DFT results

LAK on r²SCAN geometries run on non-crystalline In–Ga–Zn oxide with [In]:[Ga]:[Zn] = 1:1:2, O atom (neighbours Zn at 1.83 Å (which has 3 O), Ga at 1.85 Å (4 O), Zn at 1.95 Å (5 O); 3.5 Å from the defect) at an O vacancy holding one H (charge +1; as H on metal; the missing O was bonded to 1 Ga and 2 Zn; nearest metals Ga at 1.8 Å, Zn at 2.0 Å, Zn at 2.5 Å, Zn at 3.5 Å and Zn at 3.7 Å) (remark: such values missed their lab check; a learned potential made the glass) finished: ¹⁷O NMR quadrupolar coupling parameter C_Q = 4.28 MHz, EFG asymmetry parameter η = 0.58
r²SCAN run on InGaZnO4 in a low-density amorphous state at 4.75 g/cm³, O atom (bonded to 1 In, 1 Ga and 1 Zn; 3.46 Å from the defect) at an O vacancy holding two H (charge +2; as one H on metal and a hydroxyl; the missing O was bonded to 1 In and 3 Zn; nearest metals Zn at 1.9 Å, In at 1.9 Å, Zn at 2.0 Å, Zn at 3.1 Å and Zn at 3.2 Å) (remark: such values missed their lab check; a learned potential made the glass) finished: ¹⁷O NMR quadrupolar coupling parameter C_Q = 5.19 MHz, EFG asymmetry parameter η = 0.67
HSE06 on r²SCAN geometries run on non-crystalline In–Ga–Zn oxide with [In]:[Ga]:[Zn] = 4:2:3, O atom (bonded to 2 In and 2 Zn at 1.95 to 2.26 Å), undefected host, quenched structure no. 2 (remark: such values missed their lab check; a learned potential made the glass) finished: ¹⁷O NMR quadrupolar coupling parameter C_Q = -2.12 MHz
r²SCAN run on amorphous In-Ga oxide (In:Ga = 1:1), O atom (neighbours Ga at 1.84 Å (which has 4 O), Ga at 1.85 Å (4 O), In at 2.39 Å (4 O); 3.16 Å from the defect) at an O vacancy holding one H (charge -1; as H on metal; the missing O was bonded to 3 In; nearest metals In at 1.6 Å, In at 2.1 Å, Ga at 3.1 Å, In at 3.5 Å and In at 3.6 Å) (remark: such values missed their lab check; a learned potential made the glass; it may ionize in a larger cell; metals trap two of the electrons, and in HSE06 such forms are almost never as stable as charge +1) finished: ¹⁷O NMR quadrupolar coupling parameter C_Q = 5.05 MHz, EFG asymmetry parameter η = 0.32
HSE06 on r²SCAN geometries run on a-Ga2O3, O atom (bonded to 3 Ga; to 2 Ga without the defect; 2.49 Å from the defect) at interstitial H (charge -1; as H on metal; nearest metals Ga at 1.6 Å, Ga at 2.3 Å, Ga at 2.6 Å, Ga at 2.7 Å and Ga at 3.1 Å) (remark: such values missed their lab check; a learned potential made the glass; usually not the lowest form at this charge; includes a lasting rearrangement of the glass; the sign means little, as η is near 1) finished: ¹⁷O NMR quadrupolar coupling parameter C_Q = 5.40 MHz
r²SCAN with semicore states run on amorphous oxide of In and Zn in the atomic ratio 1:1, O atom (bonded to 2 In and 2 Zn at 2.04 to 2.27 Å), undefected host, quenched structure no. 4 (remark: such values missed their lab check; a learned potential made the glass) finished: ¹⁷O NMR quadrupolar coupling parameter C_Q = -1.84 MHz
HSE06 on r²SCAN geometries run on non-crystalline In–Ga–Zn oxide with [In]:[Ga]:[Zn] = 1:3:2, O atom (bonded to 1 Ga and 3 Zn; to 1 Ga and 2 Zn without the defect; 2.70 Å from the defect) at an O vacancy holding one H (charge +1; as H on metal; the missing O was bonded to 1 In, 1 Ga and 1 Zn; nearest metals Zn at 1.7 Å, Ga at 2.0 Å, In at 2.6 Å, Ga at 3.1 Å and Ga at 3.2 Å) (remark: such values missed their lab check; a learned potential made the glass; the sign means little, as η is near 1) finished: ¹⁷O NMR quadrupolar coupling parameter C_Q = 3.54 MHz
HSE06 on r²SCAN geometries run on non-crystalline In–Ga–Zn oxide with [In]:[Ga]:[Zn] = 2:2:1, O atom (bonded to 1 In, 1 Ga and 1 Zn; 3.50 Å from the defect) at interstitial H (charge +1; as a hydroxyl; nearest metals In at 2.3 Å, In at 2.6 Å, In at 2.7 Å, In at 2.7 Å and Ga at 3.0 Å) (remark: such values missed their lab check; a learned potential made the glass; includes a lasting rearrangement of the glass) finished: ¹⁷O NMR quadrupolar coupling parameter C_Q = 6.10 MHz
LAK on r²SCAN geometries run on non-crystalline In–Ga–Zn oxide with [In]:[Ga]:[Zn] = 2:1:1, O atom (bonded to 3 In and 1 Ga; 2.91 Å from the defect) at interstitial H (charge -1; as a hydroxyl; nearest metals Ga at 2.4 Å, Ga at 2.7 Å, In at 2.7 Å, Ga at 2.8 Å and Ga at 3.1 Å) (remark: such values missed their lab check; a learned potential made the glass; the structure isn't a minimum in HSE06; it may ionize in a larger cell; metals trap two of the electrons, and in HSE06 such forms are almost never as stable as charge +1) finished: ¹⁷O NMR quadrupolar coupling parameter C_Q = 2.38 MHz
HSE06 on r²SCAN geometries run on amorphous In-Ga-Zn oxide (In:Ga:Zn = 5:1:3), O atom (bonded to 3 In and 1 Zn; 2.81 Å from the defect) at an O vacancy holding one H (charge +1; as H on metal; the missing O was bonded to 2 In, 1 Ga and 1 Zn; nearest metals Ga at 2.0 Å, In at 2.3 Å, In at 2.5 Å, Zn at 2.5 Å and In at 3.4 Å) (remark: such values missed their lab check; a learned potential made the glass) finished: ¹⁷O NMR quadrupolar coupling parameter C_Q = -3.54 MHz
HSE06 on r²SCAN geometries run on non-crystalline In–Ga–Zn oxide with [In]:[Ga]:[Zn] = 1:3:6, O atom (bonded to 1 Ga and 3 Zn; 2.67 Å from the defect) at an O vacancy (charge +2; the missing O was bonded to 1 Ga and 3 Zn; nearest metals Zn at 2.2 Å, Ga at 2.5 Å, Zn at 2.6 Å, Zn at 2.7 Å and Zn at 3.4 Å) (remark: such values missed their lab check; a learned potential made the glass) finished: ¹⁷O NMR quadrupolar coupling parameter C_Q = 3.63 MHz
HSE06 on r²SCAN geometries run on amorphous oxide of In and Ga in the atomic ratio 3:1, O atom (bonded to 4 In; 3.20 Å from the defect) at interstitial H (charge -1; as H on metal; nearest metals In at 1.8 Å, In at 1.9 Å, Ga at 2.8 Å, Ga at 3.2 Å and In at 3.5 Å) (remark: such values missed their lab check; a learned potential made the glass; usually not the lowest form at this charge) finished: ¹⁷O NMR quadrupolar coupling parameter C_Q = 3.52 MHz
LAK on r²SCAN geometries run on amorphous In-Zn oxide (In:Zn = 1:3), O atom (bonded to 1 In and 3 Zn; 2.92 Å from the defect) at an O vacancy holding one H (charge +1; as H on metal; the missing O was bonded to 3 In and 1 Zn; nearest metals Zn at 2.0 Å, In at 2.1 Å, In at 2.2 Å, In at 2.7 Å and Zn at 2.8 Å) (remark: such values missed their lab check; a learned potential made the glass) finished: ¹⁷O NMR quadrupolar coupling parameter C_Q = 3.05 MHz
r²SCAN run on non-crystalline In–Ga–Zn oxide with [In]:[Ga]:[Zn] = 3:1:2, O atom (bonded to 3 In and 1 Zn; 3.06 Å from the defect) at an O vacancy holding one H (charge -1; as H on metal; the missing O was bonded to 2 In and 1 Ga; nearest metals In at 2.0 Å, In at 2.3 Å, Ga at 2.4 Å, Ga at 3.0 Å and Zn at 3.5 Å) (remark: such values missed their lab check; a learned potential made the glass; metals trap two of the electrons, and in HSE06 such forms are almost never as stable as charge +1) finished: ¹⁷O NMR quadrupolar coupling parameter C_Q = -2.45 MHz, EFG asymmetry parameter η = 0.44